DFT results

Compound, Functional, Remark, Migration energy of the Co–vacancy pair on Ru sites along [0001] [eV], Migration energy of the Co–vacancy pair on Ru sites along [5-720] [eV], "Co interstitial/interstitialcy migration energy, [0001] direction [eV]", "Co interstitial/interstitialcy migration energy, [5-720] direction [eV]"
Co diffusion along the Σ13 (31-40)[0001] symmetric tilt grain boundary in hcp Ru, r²SCAN, this method missed its lab check, 1.54, 1.92, 1.68, 1.89